Computed values

Within r²SCAN, an In atom (bonded to 4 O; to 5 O without the defect; 2.71 Å from the defect) at an O vacancy (charge +2; the missing O was bonded to 2 In and 2 Ga; nearest metals Ga at 2.1 Å, In at 2.3 Å, Ga at 2.4 Å, In at 2.7 Å and Ga at 3.3 Å) in amorphous InGaZnO_x (In/Ga/Zn molar ratio 2/3/1) (remark: such values missed their lab check, which had only other elements; a learned potential made the glass) is found to have a ¹¹⁵In NMR quadrupolar coupling parameter C_Q of 228 MHz and an asymmetry parameter of the nuclear quadrupole interaction of 0.10.

Within LAK on r2SCAN geometries, an In atom (bonded to 5 O; 3.00 Å from the defect) at interstitial H (charge -1; as H on metal; nearest metals Ga at 1.6 Å, Ga at 2.9 Å, In at 3.0 Å, Zn at 3.5 Å and Ga at 3.5 Å) in amorphous In-Ga-Zn oxide (In:Ga:Zn = 3:2:1) (remark: such values missed their lab check, which had only other elements; a learned potential made the glass; usually not the lowest form at this charge; the sign means little, as η is near 1) is found to have a ¹¹⁵In NMR quadrupolar coupling parameter C_Q of -208 MHz.

Within r²SCAN, an In atom (bonded to 5 O; 3.00 Å from the defect) at interstitial H (charge -1; as H on metal; nearest metals In at 1.8 Å, In at 3.0 Å, Ga at 3.1 Å, Ga at 3.2 Å and Ga at 3.2 Å) in amorphous In-Ga-Zn oxide (In:Ga:Zn = 1:4:1) (remark: such values missed their lab check, which had only other elements; a learned potential made the glass; usually not the lowest form at this charge; includes a lasting rearrangement of the glass) is found to have a ¹¹⁵In NMR quadrupolar coupling parameter C_Q of 297 MHz and an asymmetry parameter of the nuclear quadrupole interaction of 0.51.

Within LAK on r2SCAN geometries, an In atom (bonded to 6 O; 2.52 Å from the defect) at interstitial H (charge -1; as a hydroxyl; nearest metals Zn at 2.4 Å, Zn at 2.4 Å, Zn at 2.5 Å, In at 2.5 Å and In at 3.1 Å) in amorphous InZnO_x (In/Zn = 5/1) (remark: such values missed their lab check, which had only other elements; a learned potential made the glass; metals trap two of the electrons, and in HSE06 such forms are almost never as stable as charge +1; includes a lasting rearrangement of the glass) is found to have a ¹¹⁵In NMR quadrupolar coupling parameter C_Q of -150 MHz.